Computed values

As1 In6 N2 P3 in Cm, monoclinic, Si dopant on an As site, 1 out of 4 by PET-OMat-S+D3(BJ) (machine-learned potential) → energy of substitution 1.54 eV
Ca2 Li4 Mg1 N6 Si2 in C2/m, monoclinic, Bi dopant on a Si site, 1 out of 4 by vdW-DF-cx (remark: doubtful: it includes the strain energy of another functional's geometry) → energy of substitution 7.52 eV
O4 V2 Zn1 in I41/amd, tetragonal, Mg dopant on a vanadium site, 1 out of 8 by r2SCAN (remark: doubtful: it includes the strain energy of another functional's geometry) → energy of substitution -0.74 eV
Ba2 Cu1 Ge4 Pt3 in C222, orthorhombic, Co dopant on a Pt site (4-fold site), 1 out of 9 by PBEsol → energy of substitution 1.33 eV
C2 Ge3 Si7 in Cm, monoclinic, S dopant on a C site (next to 2 Ge and 2 Si), 1 out of 6 by HSE06 (remark: doubtful: it includes the strain energy of another functional's geometry) → energy of substitution -0.11 eV
Al1 Nb1 O6 Sr2 in I4/m, tetragonal, As dopant on an O site (site 1 of 2), 1 out of 24 by r2SCAN (remark: doubtful) → energy of substitution 9.48 eV
Ta6AlGe in Pm-3, In substituting for Ge, 1 in 4 by r2SCAN+SOC → energy of substitution 0.99 eV
orthorhombic LaInO3, Y dopant on an In site, 1 out of 8 by r2SCAN → energy of substitution -4.77 eV